Computed values

TlIn₃F₁₀ (Pmma, No. 51) by DFT-r2SCAN -> hole effective mass along [100] 2.8 m0, c-axis hole effective mass 8.3 m0
C₁₂H₁₅Br₃ (P1̄, No. 2) by r2SCAN+rVV10 -> effective mass of holes at 8° to the a-axis 1.1 m0, hole effective mass at 22° from [011] 3.4 m0, hole effective mass at 4° from [011̄] 31 m0
BaFePoO₆ (C2, No. 5) by r2SCAN+U -> hole effective mass at 10° from [101̄] 3.3 m0, hole effective mass at 7° from [101] 6.3 m0, hole mass along the b-axis 8.4 m0
Fr2Pd3S4 (Fmmm) by r2SCAN+rVV10 -> hole mass along the b-axis 3.7 m0, c-axis hole effective mass 3.9 m0, hole effective mass along [100] 4.0 m0
KV₂(PO₄)₃ (Cc, No. 9) by r2SCAN+U -> effective mass of holes at 2° to the a-axis 8.2 m0, effective mass of holes at 2° to the ab-plane normal 27 m0, hole mass along the b-axis 34 m0
M'-type TbTaO₄ by DFT-r2SCAN -> hole effective mass at 38° from the c axis 1.3 m0, hole mass along the b-axis 3.1 m0, mh at 38° to the (100) plane normal 4.0 m0
Na₂CrH₅ (Pnma, No. 62) by DFT-r2SCAN -> hole mass along the b-axis 47 m0
FeGeOTe (P2₁2₁2₁, No. 19) by DFT-r2SCAN -> c-axis hole effective mass 0.33 m0, hole effective mass along [100] 0.42 m0, hole mass along the b-axis 0.44 m0
K₃Ca(AsO₄)₂ (C2/m, No. 12) by DFT-r2SCAN -> hole mass along the b-axis 2.5 m0, effective mass of holes at 3° to the a-axis 2.6 m0, effective mass of holes at 3° to the ab-plane normal 30 m0
PbVF₆ (P1̄, No. 2) by r2SCAN+U -> hole effective mass at 7° from [111] 1.9 m0, effective mass of holes at 9° to the a-axis 2.7 m0, hole effective mass at 11° from [011̄] 25 m0
K2MnNb6Cl18 (R-3) by r2SCAN+U -> mh (∥ ab) 17 m0, c-axis hole effective mass 4.9 m0
4H-SnS₂ by r2SCAN+rVV10 -> mh (∥ ab) 3.7 m0, c-axis hole effective mass 0.62 m0
Y₂CuB₄O₁₀ (P2₁/c, No. 14) by DFT-r2SCAN -> hole effective mass along [100] 27 m0, hole mass along the b-axis 34 m0
Ba₃ScP₃ (Pnma, No. 62) by r2SCAN+rVV10 -> hole mass along the b-axis 2.3 m0, c-axis hole effective mass 3.0 m0, hole effective mass along [100] 3.2 m0
C₆H₄CuN₄O₂ (P2₁/c, No. 14) by r2SCAN+rVV10 -> hole effective mass at 4° from the c axis 22 m0
KAgFe₂Br₈ (P3̄, No. 147) by r2SCAN+U+rVV10 -> mh (∥ ab) 6.2 m0, c-axis hole effective mass 3.5 m0